Relaxed structures from a DFT study of an ordered monolayer of the carboxylic acid C7HF5O2 (R-COOH → RCOO* + ½ H2, R = pentafluorophenyl) on bare Pt(111)

They can include metastable forms, forms that only their symmetry keeps from distorting, and reference structures, such as a clean host or a free molecule. Many lattices were held, and may come from another functional. Learned potentials proposed many of the starting structures, and made any amorphous part.

A slab (14 C, 10 F, 4 O and 28 Pt atoms), relaxed in rev-vdW-DF2 with the first 14 atoms held:
56
Lattice="-9.7146 -2.4037 0 0 -4.8075 0 0 0 36" pbc="T T F"
Pt -6.939 -5.609 1
Pt -4.163 -5.609 1
Pt -8.327 -3.205 1
Pt -5.551 -3.205 1
Pt -2.776 -3.205 1
Pt 0 -3.205 1
Pt -1.388 -0.801 1
Pt -8.327 -6.41 3.266
Pt -6.939 -4.006 3.266
Pt -4.163 -4.006 3.266
Pt -1.388 -4.006 3.266
Pt -5.551 -1.603 3.266
Pt -2.776 -1.603 3.266
Pt 0 -1.603 3.266
Pt -8.318 -4.78 5.532
Pt -2.777 -4.781 5.525
Pt -4.177 -2.366 5.517
Pt -1.387 -2.372 5.516
Pt -5.549 -4.794 5.581
Pt -6.966 -2.364 5.573
Pt -0.004 -0.005 5.601
Pt -5.54 -3.096 7.809
Pt -2.789 -3.118 7.768
Pt -0.037 -3.116 7.799
Pt -6.96 -5.506 7.889
Pt -4.187 -5.502 7.879
Pt -8.341 -3.124 7.912
Pt -1.402 -0.708 7.886
O -3.946 -5.556 9.993
O -7.101 -5.356 9.979
O -8.192 -3.341 10.009
O -1.646 -0.766 9.997
C -2.797 -0.771 10.542
C -7.653 -4.36 10.558
C -2.803 -0.817 12.035
C -7.666 -4.403 12.05
F -1.3 -2.67 12.056
F -6.14 -6.268 12.16
F -4.31 -3.779 12.171
F -9.197 -2.551 12.252
C -2.044 -1.762 12.73
C -6.919 -5.355 12.772
C -3.577 -4.736 12.786
C -8.431 -3.505 12.82
C -2.06 -1.831 14.119
C -6.931 -5.406 14.163
C -3.592 -4.778 14.177
C -8.454 -3.555 14.212
F -6.19 -6.332 14.812
F -1.333 -2.768 14.767
C -2.837 -0.932 14.848
C -7.702 -4.507 14.893
F -4.326 -3.889 14.882
F -9.204 -2.673 14.909
F -7.72 -4.556 16.231
F -2.855 -0.988 16.186

A slab (14 C, 10 F, 4 O and 28 Pt atoms), relaxed in rev-vdW-DF2 with the first 14 atoms held:
56
Lattice="-5.5512 -4.8075 0 1.3878 -7.2112 0 0 0 36" pbc="T T F"
Pt -4.163 -10.416 1
Pt -2.776 -8.012 1
Pt 0 -8.012 1
Pt -4.163 -5.609 1
Pt -1.388 -5.609 1
Pt -2.776 -3.205 1
Pt 0 -3.205 1
Pt -4.163 -8.814 3.266
Pt -1.388 -8.814 3.266
Pt -2.776 -6.41 3.266
Pt 0 -6.41 3.266
Pt -4.163 -4.006 3.266
Pt -1.388 -4.006 3.266
Pt 0 -1.603 3.266
Pt -4.14 -7.24 5.518
Pt -5.528 -4.808 5.52
Pt -2.74 -4.806 5.506
Pt -1.362 -2.395 5.54
Pt -2.784 -9.611 5.629
Pt -1.372 -7.24 5.572
Pt 0.002 -4.849 5.596
Pt -4.097 -5.655 7.743
Pt -2.691 -3.261 7.836
Pt 0.062 -3.244 7.832
Pt -4.068 -10.469 7.937
Pt -2.728 -8.076 7.929
Pt 0.084 -8.081 7.857
Pt -1.335 -5.631 7.872
O -4.072 -10.809 10.04
O 0.273 -7.957 9.954
O -2.804 -7.698 10.023
O -1.596 -5.743 9.962
C 0.924 -7.028 10.545
C -2.254 -6.673 10.54
F -2.646 -4.134 11.798
F -0.097 -2.363 11.795
C 1.014 -7.207 12.024
C -2.372 -6.502 12.019
F -2.089 -8.835 12.436
F 0.734 -4.875 12.452
C -2.513 -5.221 12.579
C -0.247 -1.281 12.579
C -2.289 -7.589 12.901
C 0.916 -6.126 12.912
C -2.573 -5.032 13.957
C -0.223 -1.48 13.957
C -2.337 -7.413 14.282
C 0.93 -6.312 14.293
F -2.755 -3.801 14.472
F -0.06 -2.715 14.467
C -2.482 -6.131 14.811
C -0.332 -0.388 14.817
F -2.218 -8.464 15.113
F 0.798 -5.266 15.129
F -2.541 -5.955 16.14
F -0.312 -0.575 16.145

A slab (14 C, 10 F, 4 O and 28 Pt atoms), relaxed in rev-vdW-DF2 with the first 14 atoms held:
56
Lattice="-9.7146 -2.4037 0 0 -4.8075 0 0 0 36" pbc="T T F"
Pt -6.939 -5.609 1
Pt -4.163 -5.609 1
Pt -8.327 -3.205 1
Pt -5.551 -3.205 1
Pt -2.776 -3.205 1
Pt 0 -3.205 1
Pt -1.388 -0.801 1
Pt -8.327 -6.41 3.266
Pt -6.939 -4.006 3.266
Pt -4.163 -4.006 3.266
Pt -1.388 -4.006 3.266
Pt -5.551 -1.603 3.266
Pt -2.776 -1.603 3.266
Pt 0 -1.603 3.266
Pt -2.771 -4.831 5.54
Pt -6.951 -2.397 5.536
Pt -4.189 -2.405 5.52
Pt -1.395 -2.406 5.525
Pt -8.336 -4.837 5.571
Pt -5.578 -4.773 5.575
Pt -0.028 -4.805 5.569
Pt -4.186 -5.613 7.803
Pt -8.366 -3.213 7.794
Pt -2.846 -3.227 7.787
Pt -6.982 -5.614 7.877
Pt -5.585 -3.206 7.903
Pt -0.055 -3.225 7.869
Pt -1.45 -0.838 7.899
O -0.219 -3.132 9.948
O -6.794 -5.704 9.953
O -5.599 -2.85 10.028
O -1.391 -1.164 10.024
C -0.864 -2.203 10.544
C -6.128 -1.812 10.548
C -0.988 -2.369 12.024
C -5.978 -1.625 12.022
F -9.228 -6.686 12.109
F -7.452 -4.519 12.106
F -2.549 -5.359 12.243
F -4.407 -3.434 12.24
C -6.67 -5.427 12.726
C -0.281 -3.362 12.73
C -5.161 -2.467 12.8
C -1.784 -1.51 12.804
C -6.601 -5.31 14.112
C -0.317 -3.452 14.119
C -5.078 -2.352 14.184
C -1.833 -1.597 14.192
F -7.316 -4.353 14.747
F -9.308 -6.805 14.755
C -5.805 -6.179 14.851
F -4.301 -3.203 14.889
C -1.092 -2.566 14.86
F -2.594 -0.733 14.899
F -5.738 -6.071 16.184
F -1.129 -2.649 16.195

A slab (14 C, 10 F, 4 O and 32 Pt atoms), relaxed in rev-vdW-DF2 with the first 16 atoms held:
60
Lattice="0 9.615 0 -5.5512 0 0 0 0 36" pbc="T T F"
Pt -2.776 1.603 1
Pt 0 1.603 1
Pt -4.163 4.006 1
Pt -1.388 4.006 1
Pt -2.776 6.41 1
Pt 0 6.41 1
Pt -4.163 8.814 1
Pt -1.388 8.814 1
Pt -4.163 0.801 3.266
Pt -1.388 0.801 3.266
Pt -2.776 3.205 3.266
Pt 0 3.205 3.266
Pt -4.163 5.609 3.266
Pt -1.388 5.609 3.266
Pt -2.776 8.012 3.266
Pt 0 8.012 3.266
Pt -4.173 2.38 5.539
Pt -1.389 2.381 5.542
Pt -0.003 4.776 5.526
Pt -4.163 7.187 5.538
Pt -1.396 7.189 5.543
Pt -2.78 9.584 5.525
Pt -2.78 4.752 5.583
Pt -0.003 9.559 5.583
Pt -2.788 1.549 7.798
Pt -0.013 1.542 7.808
Pt -2.786 6.35 7.809
Pt -0.01 6.356 7.798
Pt -4.175 3.954 7.895
Pt -1.396 3.953 7.895
Pt -4.177 8.763 7.895
Pt -1.405 8.759 7.895
O -4.416 3.869 9.999
O -1.164 3.961 10.002
O -3.936 8.679 9.999
O -1.637 8.772 10.001
C -0.015 3.886 10.551
C -2.786 8.697 10.551
F -1.924 2.337 12.047
C -0.014 3.787 12.04
F -0.882 7.14 12.041
C -2.786 8.597 12.039
F -4.69 0.422 12.245
F -3.655 5.22 12.241
C -0.972 3.019 12.719
C -1.83 7.826 12.715
C -4.588 4.429 12.814
C -3.758 9.243 12.816
C -0.952 2.886 14.104
C -1.846 7.694 14.101
C -4.562 4.312 14.2
C -3.781 9.128 14.202
F -1.874 2.118 14.725
F -0.925 6.922 14.719
F -4.718 0.167 14.923
C -5.52 3.534 14.851
F -3.621 4.963 14.919
C -2.823 8.348 14.85
F -5.497 3.412 16.185
F -2.842 8.228 16.185

A slab (14 C, 10 F, 4 O and 32 Pt atoms), relaxed in rev-vdW-DF2 with the first 16 atoms held:
60
Lattice="-2.7756 9.615 0 -5.5512 0 0 0 0 36" pbc="T T F"
Pt -5.551 1.603 1
Pt -2.776 1.603 1
Pt -4.163 4.006 1
Pt -1.388 4.006 1
Pt -5.551 6.41 1
Pt -2.776 6.41 1
Pt -6.939 8.814 1
Pt -4.163 8.814 1
Pt -4.163 0.801 3.266
Pt -1.388 0.801 3.266
Pt -5.551 3.205 3.266
Pt -2.776 3.205 3.266
Pt -6.939 5.609 3.266
Pt -4.163 5.609 3.266
Pt -5.551 8.012 3.266
Pt -2.776 8.012 3.266
Pt -5.576 4.775 5.541
Pt -2.808 4.768 5.536
Pt -6.934 7.164 5.534
Pt -4.184 7.186 5.521
Pt -2.791 9.597 5.532
Pt -1.4 2.345 5.62
Pt -4.185 2.401 5.591
Pt -5.578 9.607 5.554
Pt -1.475 3.983 7.817
Pt -2.831 6.381 7.81
Pt -7.012 8.733 7.808
Pt -4.218 8.745 7.82
Pt -5.64 1.543 7.928
Pt -2.852 1.527 7.913
Pt -4.239 3.977 7.902
Pt -5.625 6.382 7.878
O -5.346 1.315 10.02
O -3.05 1.456 9.997
O -4.384 4.243 10.033
O -5.432 6.285 9.981
C -4.189 1.314 10.555
C -4.899 5.283 10.564
F -4.941 9.358 11.875
C -4.139 1.101 12.03
C -4.887 5.354 12.054
F -6.901 6.672 12.134
F -2.862 4.079 12.222
F -6.121 2.393 12.401
C -3.107 0.353 12.621
C -3.886 4.729 12.814
C -5.886 6.042 12.765
C -5.104 1.65 12.886
C -3.032 0.179 14
C -3.886 4.764 14.206
C -5.901 6.081 14.156
C -5.032 1.495 14.268
F -4.807 9.061 14.538
C -3.991 0.758 14.831
F -6.886 6.742 14.802
F -2.906 4.147 14.899
C -4.902 5.437 14.884
F -5.958 2.071 15.064
F -3.913 0.606 16.16
F -4.914 5.471 16.223

A slab (32 Pt atoms), relaxed in rev-vdW-DF2 with the first 16 atoms held:
32
Lattice="-2.7756 9.615 0 -5.5512 0 0 0 0 36" pbc="T T F"
Pt -5.551 1.602 1
Pt -2.776 1.602 1
Pt -4.163 4.006 1
Pt -1.388 4.006 1
Pt -5.551 6.41 1
Pt -2.776 6.41 1
Pt -6.939 8.814 1
Pt -4.163 8.814 1
Pt -4.163 0.801 3.266
Pt -1.388 0.801 3.266
Pt -5.551 3.205 3.266
Pt -2.776 3.205 3.266
Pt -6.939 5.609 3.266
Pt -4.163 5.609 3.266
Pt -5.551 8.012 3.266
Pt -2.776 8.012 3.266
Pt -4.167 2.352 5.55
Pt -1.391 2.352 5.55
Pt -5.555 4.755 5.549
Pt -2.779 4.755 5.549
Pt -4.167 7.159 5.55
Pt -5.554 9.562 5.55
Pt -2.779 9.562 5.55
Pt -6.942 7.159 5.55
Pt -5.567 1.506 7.863
Pt -2.791 1.507 7.862
Pt -4.18 3.911 7.864
Pt -1.404 3.91 7.864
Pt -5.567 6.312 7.863
Pt -2.792 6.313 7.864
Pt -6.955 8.717 7.863
Pt -4.179 8.716 7.863

A slab (14 C, 10 F, 4 O and 32 Pt atoms), relaxed in rev-vdW-DF2 with the first 16 atoms held:
60
Lattice="-11.1024 0 0 0 -4.8075 0 0 0 36" pbc="T T F"
Pt -8.327 -3.205 1
Pt -5.551 -3.205 1
Pt -2.776 -3.205 1
Pt 0 -3.205 1
Pt -9.715 -0.801 1
Pt -6.939 -0.801 1
Pt -4.163 -0.801 1
Pt -1.388 -0.801 1
Pt -9.715 -4.006 3.266
Pt -6.939 -4.006 3.266
Pt -4.163 -4.006 3.266
Pt -1.388 -4.006 3.266
Pt -8.327 -1.603 3.266
Pt -5.551 -1.603 3.266
Pt -2.776 -1.603 3.266
Pt 0 -1.603 3.266
Pt -9.73 -2.449 5.549
Pt -6.939 -2.418 5.531
Pt -4.149 -2.421 5.531
Pt -8.301 -0.037 5.544
Pt -5.541 -0.031 5.528
Pt -0.008 -0.016 5.532
Pt -1.374 -2.406 5.6
Pt -2.782 -0.04 5.592
Pt -5.544 -3.264 7.777
Pt -8.309 -3.25 7.824
Pt -2.791 -3.239 7.833
Pt -9.685 -0.851 7.803
Pt -11.073 -3.255 7.892
Pt -6.946 -0.846 7.883
Pt -4.154 -0.838 7.907
Pt -1.366 -0.844 7.924
O -0.011 -3.449 9.99
O -6.743 -0.964 9.989
O -4.442 -1.026 10.021
O -1.194 -0.615 10.034
C -5.603 -1.113 10.542
C -0.56 -4.451 10.554
F -7.364 -3.1 11.617
F -9.856 -1.376 11.875
C -0.407 -4.482 12.045
C -5.647 -1.473 11.992
F -1.994 -2.731 12.324
F -3.932 -4.714 12.541
C -6.536 -2.452 12.46
C -10.601 -0.549 12.641
C -1.126 -3.615 12.867
C -4.781 -0.888 12.922
C -6.551 -2.836 13.799
C -10.423 -0.577 14.022
F -7.395 -3.804 14.219
C -0.973 -3.637 14.251
C -4.791 -1.25 14.265
F -9.536 -1.431 14.579
C -5.677 -2.235 14.705
C -0.065 -4.524 14.83
F -1.689 -2.798 15.03
F -3.967 -0.64 15.14
F -5.69 -2.603 15.995
F -11.007 -4.547 16.162

A slab (32 Pt atoms), relaxed in rev-vdW-DF2 with the first 16 atoms held:
32
Lattice="0 9.615 0 -5.5512 0 0 0 0 36" pbc="T T F"
Pt -2.776 1.603 1
Pt 0 1.603 1
Pt -4.163 4.006 1
Pt -1.388 4.006 1
Pt -2.776 6.41 1
Pt 0 6.41 1
Pt -4.163 8.814 1
Pt -1.388 8.814 1
Pt -4.163 0.801 3.266
Pt -1.388 0.801 3.266
Pt -2.776 3.205 3.266
Pt 0 3.205 3.266
Pt -4.163 5.609 3.266
Pt -1.388 5.609 3.266
Pt -2.776 8.012 3.266
Pt 0 8.012 3.266
Pt -4.165 2.367 5.545
Pt -1.39 2.367 5.545
Pt -2.777 4.772 5.545
Pt -0.002 4.771 5.545
Pt -4.165 7.175 5.545
Pt -1.39 7.175 5.545
Pt -2.777 9.579 5.545
Pt -0.002 9.579 5.545
Pt -2.78 1.539 7.852
Pt -0.004 1.539 7.852
Pt -4.167 3.942 7.853
Pt -1.392 3.942 7.853
Pt -2.78 6.346 7.852
Pt -0.004 6.346 7.852
Pt -4.168 8.749 7.853
Pt -1.392 8.75 7.853

A slab (7 C, 5 F, 2 O and 20 Pt atoms), relaxed in rev-vdW-DF2 with the first 10 atoms held:
34
Lattice="-6.939 2.4037 0 0 -4.8075 0 0 0 36" pbc="T T F"
Pt -2.776 -3.205 1
Pt 0 -3.205 1
Pt -4.163 -0.801 1
Pt -1.388 -0.801 1
Pt -5.551 1.603 1
Pt -1.388 -4.006 3.266
Pt -5.551 -1.603 3.266
Pt -2.776 -1.603 3.266
Pt 0 -1.603 3.266
Pt -4.163 0.801 3.266
Pt -1.375 -2.401 5.534
Pt -2.771 -0.011 5.504
Pt -6.926 -2.369 5.594
Pt -4.18 -2.424 5.56
Pt -5.553 0.013 5.551
Pt -2.752 -3.211 7.818
Pt -4.116 -0.803 7.81
Pt -1.409 -0.798 7.81
Pt -6.926 -0.804 7.897
Pt -5.518 1.598 7.9
O -6.836 -0.565 9.989
O -5.71 1.433 9.987
C -6.309 0.455 10.548
C -6.415 0.517 12.035
F -1.201 -3.569 12.128
F -4.718 -2.589 12.233
C -0.382 -2.698 12.748
C -5.627 1.401 12.799
C -0.492 -2.636 14.135
C -5.733 1.47 14.186
F -1.364 -3.438 14.78
F -4.962 -2.475 14.882
C -6.635 0.651 14.86
F -6.737 0.712 16.196

A slab (7 C, 5 F, 2 O and 20 Pt atoms), relaxed in rev-vdW-DF2 with the first 10 atoms held:
34
Lattice="-6.939 2.4037 0 0 -4.8075 0 0 0 36" pbc="T T F"
Pt -2.776 -3.205 1
Pt 0 -3.205 1
Pt -4.163 -0.801 1
Pt -1.388 -0.801 1
Pt -5.551 1.603 1
Pt -1.388 -4.006 3.266
Pt -5.551 -1.603 3.266
Pt -2.776 -1.603 3.266
Pt 0 -1.603 3.266
Pt -4.163 0.801 3.266
Pt -4.171 -2.4 5.504
Pt -1.385 -2.38 5.544
Pt -5.566 0.012 5.545
Pt -0.013 -4.768 5.597
Pt -2.759 -0.005 5.552
Pt -2.811 -3.177 7.796
Pt -4.168 -0.775 7.821
Pt -5.519 1.642 7.825
Pt -6.933 -0.758 7.897
Pt -1.4 -0.769 7.901
O -0.204 -3.003 9.983
O -1.325 -1.002 9.999
C -0.86 -2.06 10.542
C -1.149 -2.244 11.995
F -2.955 -0.647 11.978
F -6.355 -1.488 12.281
C -2.203 -1.555 12.629
C -0.448 -3.183 12.777
C -2.543 -1.793 13.959
C -0.783 -3.429 14.106
F -3.56 -1.115 14.529
C -1.834 -2.734 14.702
F -0.097 -4.345 14.82
F -2.156 -2.968 15.982

A slab (7 C, 5 F, 2 O and 20 Pt atoms), relaxed in rev-vdW-DF2 with the first 10 atoms held:
34
Lattice="-6.939 2.4037 0 0 -4.8075 0 0 0 36" pbc="T T F"
Pt -2.776 -3.205 1
Pt 0 -3.205 1
Pt -4.163 -0.801 1
Pt -1.388 -0.801 1
Pt -5.551 1.603 1
Pt -1.388 -4.006 3.266
Pt -5.551 -1.603 3.266
Pt -2.776 -1.603 3.266
Pt 0 -1.603 3.266
Pt -4.163 0.801 3.266
Pt -4.193 -2.413 5.529
Pt -2.797 -0.024 5.503
Pt -1.392 -2.437 5.556
Pt -5.585 0.027 5.598
Pt -0.015 -0.002 5.557
Pt -2.85 -3.244 7.816
Pt -4.187 -0.829 7.801
Pt -1.479 -0.841 7.817
Pt -0.095 -3.255 7.886
Pt -5.611 1.556 7.921
O -5.53 -2.874 10.036
O -6.787 -0.953 9.959
C -5.975 -1.777 10.507
F -3.22 -2.034 11.264
C -5.43 -1.286 11.809
C -4.049 -1.326 12.057
F -0.616 -2.851 12.494
C -6.222 -0.502 12.663
C -3.473 -0.573 13.081
F -2.143 -0.585 13.278
C -5.663 0.248 13.692
C -4.282 0.224 13.888
F -6.437 1.015 14.485
F -3.73 0.975 14.858
